compound, symmetry, theory, formation energy [eV/atom]
ScSbO₄, I4₁md, r2SCAN meta-GGA, -2.5
iron phosphide Fe₈P, P6₃/mmc, r2SCAN meta-GGA, -0.1
Ti3MoN5, C2/m, r2SCAN meta-GGA, -1.5
chromium manganese carbide Cr₂MnC, Pnma, r2SCAN meta-GGA, 0.1
AlGe₃N₅, C2/m, r2SCAN meta-GGA, -0.4
Ge3Se7, P-1, r2SCAN+rVV10, -0.2
BaSrMgWO₆, F4̄3m, r2SCAN meta-GGA, -3.0
SnMo₃SiN₅, P6̄2m, r2SCAN+rVV10, -0.4
IrCdIn, Pmmm, r2SCAN+rVV10, -0.2
YNiO(BO₃), Pnma, r2SCAN+U, -2.7
TiNi5Ge, Cm, r2SCAN meta-GGA, -0.3
gold iridium oxide Au₂IrO₃, Pm, r2SCAN meta-GGA, -0.4
lead indium gallium telluride Pb₂InGaTe₅, I4/mmm, r2SCAN+rVV10, -0.3
silver zirconium niobium sulfide Ag₃ZrNbS₅, Cc, r2SCAN+rVV10, -0.9
YC, P21/c, r2SCAN+rVV10, -0.5
strontium yttrium manganese oxide Sr₂YMnO₅, P2₁/m, r2SCAN+U, -3.0